Computed values

We ran r²SCAN+rVV10 on a surface O atom (bonded to 3 Ti; 0.1 Å below the adsorbate-free surface's top heavy atom) beside reacted atomic H (turned into H2 (with H from the slab, with no bond to the surface)) on TiN(111) with a complete O monolayer at the would-be N positions and 1/3 ML of H bound to O (areal coverage of 1.08 per square nanometer) (remark: an idealized termination; other products may be lower) and found that its shortest bond length O-Ti is 1.96 Å and its longest bond length O-Ti is 1.97 Å.
We ran r²SCAN+rVV10 on a surface O atom (bonded to 3 Ti; 3.4 Å below the surface's top heavy atom; one of 6 alike) of fluorinated anatase TiO2(001), with 4.7 terminal F per nm² (remark: the real surface's full reconstruction is left out) and found that its shortest bond length O-Ti is 1.94 Å and its longest bond length O-Ti is 2.02 Å.